Calculated properties

A surface W atom (bonded to 10 W, and to F of the adsorbate; 0.1 Å above the adsorbate-free surface's top heavy atom; one of 5 alike) beside reacted ClF3 (split into Cl (on W) and 3 × F (on W)) on bare W(110) (coverage 0.88 per nm²) was studied in RPBE ΔSCF on r2SCAN+rVV10 geometries (remark: its lab check passed, but had no case like this; other products may be lower), where its W 4f7/2 core-level binding energy relative to EF (calibrated against one experimental peak) equals 31.37 eV and its W 4f7/2 binding energy shift relative to the substrate peak equals -0.02 eV.